{"compound": "CePH", "space_group": "P63/mmc", "method": "DFT (r2SCAN)", "energy above hull [meV/atom]": 53, "cohesive energy [eV/atom]": 4.36, "density [g/cm³]": 5.88}
{"compound": "orthorhombic Ca8InAl2", "space_group": "Immm, #71", "method": "DFT (r2SCAN)", "quadrupole coupling size (Al) [MHz]": 3.60, "highest NQR line (Al) [MHz]": 0.955}
{"compound": "orthorhombic CaB2C6", "space_group": "Fmm2, #42", "method": "r²SCAN shifted to the HSE06 gap", "refractive index at 589 nm (along a)": 3.98, "refractive index at 589 nm (along b)": 2.06, "refractive index at 589 nm (along c)": 3.19}
{"compound": "triclinic CaCo2Mn4O12", "space_group": "P1, #1", "method": "r²SCAN+U+rVV10", "other spins edge below the valence band top [eV]": 0.45, "other spins edge above the conduction band bottom [eV]": 0.53}